Computed values

The (110) surface plane of LiTaIrAl (F4̄3m) (t_film = 15.1 Å) was studied in HISS (remark: doubtful: it includes the strain energy of another functional's geometry), where its γ_surf equals 2.8 J m⁻².
The (100) surface of LaRh2SbAs (P4/nmm) (4.4 Å film) was studied in PET-OMat-S (machine-learned potential), where its γ_surf equals 0.8 J m⁻².
Within HSE06, the (100) surface plane of ordered Ba₀.₅Ca₀.₅Te₂ (P4/nbm) (t_film = 3.4 Å) is found to have a γ_surf of 0.4 J m⁻².
The (010) surface plane of ordered Mg₀.₅Cd₀.₅O (Pmmn) (t_film = 4.5 Å) was studied in MS0 (remark: doubtful: it includes the strain energy of another functional's geometry), where its γ_surf equals 0.7 J m⁻².
The (112̄0) surface plane of Ni₃AuInBi (P3m1) (t_film = 6.6 Å) was studied in SevenNet-0 (machine-learned potential), where its γ_surf equals 0.7 J m⁻².
The (001) surface of CsTlTeSe2 (C2/m) (9.0 Å film) was studied in r2SCAN, where its γ_surf equals 0.1 J m⁻².
Within r2SCAN+SOC, the (100) surface plane of Pd₈CuIn₂ (C2/m) (t_film = 13.3 Å) (remark: doubtful: it includes the strain energy of another functional's geometry) is found to have a γ_surf of 1.4 J m⁻².
Within r2SCAN+SOC, the (101) surface of BaRuP (P4/nmm) (11.2 Å film) (remark: doubtful: it includes the strain energy of another functional's geometry) is found to have a γ_surf of 0.9 J m⁻².
The (110) surface plane of ordered ScAs₀.₅Sb₀.₅ (P4/mmm) (t_film = 16.9 Å) was studied in WC (remark: doubtful: it includes the strain energy of another functional's geometry), where its γ_surf equals 0.6 J m⁻².
The (001) surface plane of CoNi₂Se₄ (C2/m) (t_film = 10.6 Å) was studied in HSE06 (remark: doubtful: it includes the strain energy of another functional's geometry), where its γ_surf equals 0.9 J m⁻².
Within HSE06, the (112̄0) surface plane of KSrSb (P6₃/mmc) (t_film = 11.5 Å) (remark: doubtful: it includes the strain energy of another functional's geometry) is found to have a γ_surf of 0.5 J m⁻².
Within HSEsol, the (101) surface plane of ordered Zr₀.₂Ti₀.₈ (I4/m) (t_film = 10.5 Å) (remark: doubtful: it includes the strain energy of another functional's geometry) is found to have a γ_surf of 2.2 J m⁻².
Within HSE12, the (110) surface of LiZrPtGa (F-43m) (4.4 Å film) (remark: doubtful: it includes the strain energy of another functional's geometry) is found to have a γ_surf of 1.7 J m⁻².
The (111) surface plane of AuAg₃In₈ (Pm3̄m) (t_film = 3.8 Å) was studied in r2SCAN, where its γ_surf equals 0.6 J m⁻².
The (100) surface of ScSeS (P21) (3.7 Å film) was studied in MACE-MPA-0 (machine-learned potential) (remark: doubtful: the cell's symmetry or starting geometry may have kept it from a lower structure), where its γ_surf equals 0.4 J m⁻².
Within r2SCAN+D3(BJ), the (010) surface of MgZn6Ga2 (Immm) (7.4 Å film) is found to have a γ_surf of 1.1 J m⁻².
The (100) surface plane of Ca₂CdAsSb (Cmc2₁) (t_film = 6.6 Å) was studied in HSEsol (remark: doubtful: it includes the strain energy of another functional's geometry), where its γ_surf equals 0.9 J m⁻².
The (010) surface plane of cesium ozonide (CsO₃) (P2₁/c) (t_film = 9.0 Å) was studied in MACE-MPA-0 (machine-learned potential), where its γ_surf equals 0.1 J m⁻².
The (010) surface of MgNiSi (Pnma) (11.9 Å film) was studied in r2SCAN+rVV10, where its γ_surf equals 1.7 J m⁻².
The (010) surface plane of ordered In₀.₂₅Al₀.₇₅P (Cm) (t_film = 5.9 Å) was studied in r2SCAN, where its γ_surf equals 0.9 J m⁻².
The (010) surface plane of NpPt (Cmcm) (t_film = 10.3 Å) was studied in rMS-RPBEl (remark: doubtful: it includes the strain energy of another functional's geometry), where its γ_surf equals 1.0 J m⁻².
Within r2SCAN, the (001) surface plane of YAP (yttrium orthoaluminate) (t_film = 5.2 Å) is found to have a γ_surf of 1.6 J m⁻².
The (112̄0) surface plane of Ba₂ZnAl (R3m) (t_film = 6.7 Å) was studied in HSE06 (remark: doubtful: it includes the strain energy of another functional's geometry), where its γ_surf equals 0.5 J m⁻².
Within PBEsol, the (010) surface plane of Rh₅Cu (C2/m) (t_film = 5.6 Å) is found to have a γ_surf of 2.6 J m⁻².
Within HSEsol, the (010) surface plane of double perovskite La₂MnNiO₆ (P2₁/c) (t_film = 10.8 Å) (remark: doubtful: it includes the strain energy of another functional's geometry) is found to have a γ_surf of 1.5 J m⁻².
Within TPSS, the (112̄0) surface plane of Al₂BP₂As (P3m1) (t_film = 5.5 Å) (remark: doubtful: it includes the strain energy of another functional's geometry) is found to have a γ_surf of 0.9 J m⁻².
Within PBEsol, the (101̄0) surface plane of Cu₅In (P6̄2m) (t_film = 7.9 Å) is found to have a γ_surf of 1.7 J m⁻².
Within r2SCAN+SOC, the (101) surface plane of BaAg₄Zn₄ (I4/m) (t_film = 8.1 Å) (remark: doubtful: it includes the strain energy of another functional's geometry) is found to have a γ_surf of 0.8 J m⁻².
Within PBEsol, the (112̄0) surface plane of Ti₄SiC₂Sb (P6̄m2) (t_film = 6.2 Å) is found to have a γ_surf of 2.2 J m⁻².
Within SCAN+rVV10, the (110) surface of InAlAsSb (Pmn21) (7.5 Å film) (remark: doubtful: it includes the strain energy of another functional's geometry) is found to have a γ_surf of 0.6 J m⁻².
Within MS1, the (001) surface of Pb2CdS3 (Cmcm) (11.7 Å film) (remark: doubtful: it includes the strain energy of another functional's geometry) is found to have a γ_surf of 0.1 J m⁻².
Within PBEsol, the (100) surface plane of USbS (P4/nmm) (t_film = 4.0 Å) is found to have a γ_surf of 0.8 J m⁻².